| Formula | System | Functional | Remark | Core-level In 3d binding-energy shift (relative to its element's mean in the defect-free film) [eV] |
|---|---|---|---|---|
| low-density amorphous InGaZnO₄ (5.53 g/cm³) | In atom (with a share of the trapped electrons; neighbours O at 2.17, 2.18, 2.18 and 2.24 Å; nearest metal Ga at 2.62 Å; 3.84 Å from the defect) at interstitial H (charge -1; as a hydroxyl; nearest metals Ga at 2.6 Å, Ga at 2.7 Å, Zn at 2.8 Å, In at 2.9 Å and In at 3.0 Å) | r2SCAN ΔSCF | not checked against measurements; a learned potential made the glass; metals trap two of the electrons, and in HSE06 such forms are almost never as stable as charge +1; includes a lasting rearrangement of the glass; without the cell's charged background, about 0.2 eV higher per unit of positive charge | -0.38 |